Simulation summary

When gaseous Fe(CO)3(SMe2)⁺ (doublet, cation of: tricarbonyl(dimethyl sulfide)iron) is calculated with ωB97X-D3(BJ) (remark: a ground state's spin is unsure), the ∠(C–Fe–S)_max is 175 deg.